Computed values

When Fe4P12Sm (Im-3) is calculated with DFT (r2SCAN), the Fe–P nearest-neighbor distance is 2.24 Å and the Sm–P nearest-neighbor distance is 2.98 Å.